First-principles data

Crystal & Space group & Case & Method & Remark & Result \\
\hline
pyrochlore Cd$_2$Ta$_2$O$_7$ & - & +3% uniaxial strain along [110], other dimensions held & PBEsol & - & energy relative to the unstrained cell 9.142 meV/atom; uniaxial stress, positive in tension 7.845 GPa \\
SbFeO3 & R3m & +1.5% uniaxial strain along [0001] & SevenNet-l3i5 (machine-learned potential) & - & energy relative to the unstrained cell 0.943 meV/atom; uniaxial stress, positive in tension 1.466 GPa \\
Sr$_2$GaNbO$_6$ & #123 & +2.4% shear strain between [100] and [001] & PET-OMat-S (machine-learned potential) & - & energy relative to the unstrained cell 1.964 meV/atom; shear stress 2.016 GPa \\
alpha-CaAlF5 & C2/c & +1.5% shear strain between [001] and [010] & SevenNet-0 (machine-learned potential) & - & energy relative to the unstrained cell 0.492 meV/atom; shear stress 0.769 GPa \\
NbMo3C2N2 & P3m1 & +3.6% biaxial strain in the (0001) plane & PET-MAD-S 1.6 (machine-learned potential) & - & energy relative to the unstrained cell 41.21 meV/atom; mean in-plane stress, positive in tension 16.87 GPa \\
Mg$_4$SSe$_3$ & #6 & -2.4% uniaxial strain along [001] & vdW-DF-cx & - & energy relative to the unstrained cell 1.961 meV/atom; uniaxial stress, positive in tension -0.984 GPa \\
CoCuAl & #216 & +1.5% biaxial strain in the (111) plane, other dimensions held & PBE & doubtful & energy relative to the unstrained cell 3.845 meV/atom \\
Mn$_4$N & #221 & +2.4% biaxial strain in the (111) plane & r2SCAN & doubtful: it includes the strain energy of another functional's geometry & energy relative to the unstrained cell -62.78 meV/atom \\
CsMnI3 & P63/mmc & +2% biaxial strain in the (0001) plane & MACE-MPA-0 (machine-learned potential) & - & energy relative to the unstrained cell 2.708 meV/atom; mean in-plane stress, positive in tension 0.487 GPa \\
CoB & #62 & -2.25% biaxial strain in the (001) plane, other dimensions held & CHGNet 0.3.0 (machine-learned potential) & - & energy relative to the unstrained cell 16.69 meV/atom; mean in-plane stress, positive in tension -17.27 GPa \\
Mg$_3$Cd$_2$O$_5$ & #71 & +3% biaxial strain in the (001) plane, other dimensions held & MACE-MPA-0+D3(BJ) (machine-learned potential) & - & energy relative to the unstrained cell 19.20 meV/atom; mean in-plane stress, positive in tension 8.729 GPa \\
Mo4S5Se3 & Pm & +1.6% biaxial strain in the (001) plane & PET-MAD-S 1.6+D3(BJ) (machine-learned potential) & - & energy relative to the unstrained cell 7.003 meV/atom; mean in-plane stress, positive in tension 3.552 GPa \\
LaInO3 & R-3c & +2% uniaxial strain along [0001], other dimensions held & PBE & - & energy relative to the unstrained cell 3.148 meV/atom; uniaxial stress, positive in tension 3.316 GPa \\
wurtzite BN & - & +1% uniaxial strain along [0001] & PBE+D3(BJ) & - & energy relative to the unstrained cell 1.769 meV/atom; uniaxial stress, positive in tension 10.07 GPa \\
Co$_3$Al$_5$ & #6 & -2% biaxial strain in the (001) plane & PET-OMat-S (machine-learned potential) & - & energy relative to the unstrained cell 9.516 meV/atom; mean in-plane stress, positive in tension -6.021 GPa \\
W$_2$MoCrN$_4$ & #156 & -1% biaxial strain in the (10-10) plane & SevenNet-0 (machine-learned potential) & - & energy relative to the unstrained cell 2.147 meV/atom; mean in-plane stress, positive in tension -4.063 GPa \\
TiPtSi & #62 & +2.4% biaxial strain in the (100) plane & MACE-MPA-0 (machine-learned potential) & - & energy relative to the unstrained cell 17.14 meV/atom; mean in-plane stress, positive in tension 7.353 GPa \\
LiNbO3 & C2/m & +0.5% uniaxial strain along [010] & CHGNet 0.3.0+D3(BJ) (machine-learned potential) & - & energy relative to the unstrained cell 0.124 meV/atom; uniaxial stress, positive in tension 0.425 GPa \\
W3Mo2 & Fmmm & -2% biaxial strain in the (001) plane & PET-OMat-S (machine-learned potential) & - & energy relative to the unstrained cell 19.94 meV/atom; mean in-plane stress, positive in tension -10.40 GPa \\
SnSi4C5 & P3m1 & -3% uniaxial strain along [1-100] & PBE & - & energy relative to the unstrained cell 12.98 meV/atom; uniaxial stress, positive in tension -11.75 GPa \\
Al$_2$AsSb & #160 & +2% uniaxial strain along [11-20], other dimensions held & PBEsol & - & energy relative to the unstrained cell 3.370 meV/atom; uniaxial stress, positive in tension 2.088 GPa \\
InGa$_2$Al$_3$N$_6$ & #8 & +1% uniaxial strain along [001] & PET-OMAD-S (machine-learned potential) & - & energy relative to the unstrained cell 1.047 meV/atom; uniaxial stress, positive in tension 2.953 GPa \\
AlBN$_2$ & #8 & +1.6% biaxial strain in the (100) plane & PBEsol & - & energy relative to the unstrained cell 7.675 meV/atom; mean in-plane stress, positive in tension 8.737 GPa \\
alpha-B & R-3m & -0.75% uniaxial strain along [1-100] & CHGNet 0.3.0 (machine-learned potential) & - & energy relative to the unstrained cell 0.011 meV/atom; uniaxial stress, positive in tension -0.189 GPa \\